| formula | symmetry | case | functional | remark | result |
|---|---|---|---|---|---|
| TaPtZn2 | P4mm | - | DFT-PBEsol | - | bulk modulus 166 GPa |
| Na2ZnSiSe4 (100) | I-4 | 13.3 Å film | DFT (LDA) | - | electron affinity 3.66 eV |
| WVS3Se | Imm2 | neutral Se_W, 24-atom cell, from the pure elements | r²SCAN+D3(BJ) | - | defect formation energy 6.32 eV |
| Sn4Ge2S3Te3 | Pm | Sb_Te (next to 6 Sn), 1 in 6 | MACE-MPA-0 (machine-learned potential) | - | substitution energy 0.74 eV |
| CuV2F12 | P-1 | two-dimensional crystal, 1 layer | HSE06+D3(BJ) | - | ionization energy 10.16 eV |
| Ru3Ga2Al | - | (010)-oriented film, about 13 Å thick ({110} on the underlying cubic axes), with Ge for the outermost Ga | DFT (r2SCAN) | - | calculated band gap 0.00 eV |
| MgLa2Al | Fm-3m | - | rMGGAC | - | calculated band gap 0.00 eV |
| V2Pt3 (110) | I4/mmm | 3.8 Å film | HSEsol | - | work function 4.98 eV |
| Co2Pd2Ni (11-20) | R3m | 6.5 Å film | DFT (r2SCAN) | doubtful: it includes the strain energy of another functional's geometry | surface energy 1.78 J/m2 |
| YMn2Si2 (100) | I4/mmm | 3.8 Å film | hybrid DFT (HSE06) | doubtful | work function 3.92 eV |
| KNaPdSe2 | Cmc21 | - | DFT (r2SCAN) | - | hole mass (harmonic mean over directions) 1.750 m_e |
| Zr2In | C2/m | (001) surface, 20.7 Å film | optB88-vdW | - | calculated band gap 0.00 eV |
| Ca3Ag8Ga | Cm | - | DFT-PBEsol | - | density of states within about 0.4 eV of the Fermi level 0.435 states/eV per atom |
| Ru3CoRh2Al6 | Cmmm | - | AM05 | - | density of states within about 0.4 eV of the Fermi level 0.515 states/eV per atom |
| CsKZnSn | Ama2 | (010) surface, 12.3 Å film | r²SCAN+SOC | doubtful: it includes the strain energy of another functional's geometry | surface energy 0.41 J/m2 |
| InGa5Se5S | Cm | sheet, 1 layer | r²SCAN+D3(BJ) | - | energy of formation -0.64 eV/atom |
| CrRh3 | Pm-3m | V substituting for Cr, 1 in 8 | DFT-PBEsol | - | lattice constant a 3.742 Å; mean distance from the doped site to its 12 nearest neighbours 2.648 Å; change in volume per atom 0.189 % |
| Ca2MnGe2 | C2/m | neutral H_i, 30-atom cell, from the pure elements | DFT-PBEsol | - | defect formation energy -0.59 eV |
| ScAuAg | - | (110) film, about 7 Å thick, with Cd for the outermost Ag | DFT-PBEsol | - | density of states within about 0.2 eV of the Fermi level 0.569 states/eV per atom |
| ZrIn2 (001) | I41/amd | 13.6 Å film | r²SCAN+SOC | - | density of states within about 0.2 eV of the Fermi level 0.367 states/eV per atom |
| Na2CdSiSe4 | I-42m | - | DFT-PBEsol | without LO-TO splitting | top optical phonon 395 cm-1 |
| Sn4Ge11Si | P3m1 | Sb substituting for Sn (site 3 of 4), 1 in 12 | DFT (r2SCAN) | - | density of states within about 0.4 eV of the Fermi level 0.179 states/eV per atom |
| Ga2AlNAs2 (010) | Cm | 7.5 Å film | r²SCAN+SOC | - | ionization energy 5.43 eV |
| TaRuFeAl (110) | F-43m | 17.0 Å film | rMS-RPBEl | - | calculated band gap 0.00 eV |